{"formula": "Sc2 Sn1 Zn2", "case": "thin (100)-oriented layer, with a thickness of about 10 Å, orientation given in the ordered crystal's own axes", "xc": "LDA", "density of states N(E) averaged over approximately E_F ± 0.2 eV [states/eV per atom]": 0.751}
{"formula": "Hf1 P2 Sc1", "sg": "R3̄m, No. 166", "case": "(101̄0)-oriented surface, 4.2 Å slab", "xc": "HSE06", "density of states N(E) averaged over approximately E_F ± 0.2 eV [states/eV per atom]": 0.342}
{"formula": "S1 Sb4 Sc5", "sg": "I4/mmm, No. 139", "case": "(110)-oriented surface, 8.6 Å slab", "xc": "HSE06", "density of states N(E) averaged over approximately E_F ± 0.2 eV [states/eV per atom]": 0.254}
{"formula": "Ga1 Ni1 Pd1 Ti1", "sg": "F4̄3m, No. 216", "case": "(110)-oriented surface, 8.5 Å slab", "xc": "vdW-DF-cx", "density of states N(E) averaged over approximately E_F ± 0.2 eV [states/eV per atom]": 0.788}
{"formula": "SrRhGa", "sg": "P4/nmm", "case": "(100) surface, 8.7 Å film", "xc": "r²SCAN+SOC", "remark": "doubtful", "density of states N(E) averaged over approximately E_F ± 0.2 eV [states/eV per atom]": 0.465}
{"formula": "N1 Nb2 Zr1", "sg": "P4/nmm, No. 129", "case": "(100)-oriented surface, 8.2 Å slab", "xc": "r²SCAN+SOC", "density of states N(E) averaged over approximately E_F ± 0.2 eV [states/eV per atom]": 0.748}
{"formula": "Cu5 Pt6 Sb1", "sg": "Immm, No. 71", "case": "(001)-oriented surface, 11.9 Å slab", "xc": "r²SCAN+SOC", "density of states N(E) averaged over approximately E_F ± 0.2 eV [states/eV per atom]": 0.451}
{"formula": "Au1 Bi2 Sb1", "sg": "R3̄m, No. 166", "case": "(101̄0)-oriented surface, 11.2 Å slab", "xc": "r²SCAN", "density of states N(E) averaged over approximately E_F ± 0.2 eV [states/eV per atom]": 0.483}
{"formula": "Ag1 W1", "sg": "Cmme, No. 67", "case": "(010)-oriented surface, 8.9 Å slab", "xc": "HSEsol", "density of states N(E) averaged over approximately E_F ± 0.2 eV [states/eV per atom]": 0.353}
{"formula": "Au1 Nb1 Rh1", "sg": "I4mm, No. 107", "case": "(110)-oriented surface, 11.9 Å slab", "xc": "PBEsol", "density of states N(E) averaged over approximately E_F ± 0.2 eV [states/eV per atom]": 0.655}
{"formula": "PtNi6Zn2", "sg": "C2/m", "xc": "PBEsol", "density of states N(E) averaged over approximately E_F ± 0.2 eV [states/eV per atom]": 1.190, "spin polarization P close to the Fermi level [%]": -52.42, "G_Hill [GPa]": 76.94, "Young's modulus (Voigt–Reuss–Hill average) [GPa]": 205.5, "largest atomic spin magnetic moment [Bohr magnetons]": 0.366, "Hill-averaged Poisson ratio": 0.336}
{"formula": "TiRh2", "case": "(010) film, about 8 Å thick, with Ir for the outermost Rh", "xc": "vdW-DF3-opt2", "density of states N(E) averaged over approximately E_F ± 0.2 eV [states/eV per atom]": 0.875}
{"formula": "V4MnAl", "sg": "P4/mmm", "xc": "HSEsol", "density of states N(E) averaged over approximately E_F ± 0.2 eV [states/eV per atom]": 0.651}
{"formula": "Fe2 Mn1 Ni2 Pd1", "sg": "P4mm, No. 99", "case": "(110)-oriented surface, 7.4 Å slab", "xc": "PBEsol", "density of states N(E) averaged over approximately E_F ± 0.2 eV [states/eV per atom]": 0.844, "spin polarization P close to the Fermi level [%]": -60.15, "largest atomic spin magnetic moment [Bohr magnetons]": 4.006}
{"formula": "Hf1 Te1", "sg": "P6̄m2, No. 187", "case": "(112̄0)-oriented surface, 5.5 Å slab", "xc": "HSEsol", "density of states N(E) averaged over approximately E_F ± 0.2 eV [states/eV per atom]": 0.532}
{"formula": "C5 Hf4 V1", "sg": "I4/mmm, No. 139", "case": "(001)-oriented surface, 11.2 Å slab", "xc": "HSE06", "density of states N(E) averaged over approximately E_F ± 0.2 eV [states/eV per atom]": 0.179}
{"formula": "Cu3 Si2", "sg": "R3̄m, No. 166", "case": "(101̄1)-oriented surface, 6.9 Å slab", "xc": "vdW-DF-C09", "density of states N(E) averaged over approximately E_F ± 0.2 eV [states/eV per atom]": 0.352}
{"formula": "Ga1 Pd2 Y1", "sg": "Pnma, No. 62", "case": "(001)-oriented surface, 8.3 Å slab", "xc": "optPBE-vdW", "density of states N(E) averaged over approximately E_F ± 0.2 eV [states/eV per atom]": 0.520}
{"formula": "Ir1 Si1 Sr1", "sg": "P4/nmm, No. 129", "case": "(100)-oriented surface, 12.2 Å slab", "xc": "HSEsol", "density of states N(E) averaged over approximately E_F ± 0.2 eV [states/eV per atom]": 0.542}
{"formula": "Ga5 Pt1 Rh4", "sg": "P4/mmm, No. 123", "case": "(110)-oriented surface, 8.3 Å slab", "xc": "r²SCAN", "density of states N(E) averaged over approximately E_F ± 0.2 eV [states/eV per atom]": 0.436}
{"formula": "Ge1 Te2 Y3", "sg": "Immm, No. 71", "case": "(100)-oriented surface, 6.3 Å slab", "xc": "SOGGA", "density of states N(E) averaged over approximately E_F ± 0.2 eV [states/eV per atom]": 0.775}
{"formula": "RhNi3", "sg": "Pm-3m", "case": "(111) surface, 4.1 Å film", "xc": "HSE06", "density of states N(E) averaged over approximately E_F ± 0.2 eV [states/eV per atom]": 0.277, "spin polarization P close to the Fermi level [%]": -9.86, "largest atomic spin magnetic moment [Bohr magnetons]": 1.192}
{"formula": "MgAgBi", "sg": "P4/nmm", "case": "(001) surface, 20.6 Å film", "xc": "LDA", "density of states N(E) averaged over approximately E_F ± 0.2 eV [states/eV per atom]": 0.231}
{"formula": "Al2 Ir1 Rh1", "sg": "Fm3̄m, No. 225", "case": "(110)-oriented surface, 10.5 Å slab", "xc": "sX-LDA", "density of states N(E) averaged over approximately E_F ± 0.2 eV [states/eV per atom]": 0.311}